DFT results

C4H8F2O6Pb2S2 in C2/c, No. 15 / r²SCAN+rVV10 / elastic constant (C11) 100 GPa / elastic constant (C12) 42.7 GPa / elastic constant (C13) 49.6 GPa / elastic constant (C22) 53.5 GPa / elastic constant (C23) 21.1 GPa / elastic constant (C33) 52.8 GPa
Cu9Mg2Gd in P63/mmc, No. 194 / DFT (r2SCAN) / elastic constant (C11) 175 GPa / elastic constant (C12) 80.7 GPa / elastic constant (C13) 77.4 GPa / elastic constant (C33) 186 GPa / elastic constant (C44) 42.8 GPa
InRhEu in Pnma, No. 62 / DFT (r2SCAN) / elastic constant (C11) 106 GPa / elastic constant (C12) 58.4 GPa / elastic constant (C13) 55.3 GPa / elastic constant (C22) 97.4 GPa / elastic constant (C23) 78.3 GPa / elastic constant (C33) 123 GPa
AuMoV in C2/m, No. 12 / DFT (r2SCAN) / elastic constant (C44) 61.5 GPa / elastic constant (C55) 25.4 GPa / elastic constant (C66) 79.4 GPa / elastic constant (C15) 19.4 GPa / elastic constant (C25) -14.5 GPa / elastic constant (C35) 3.9 GPa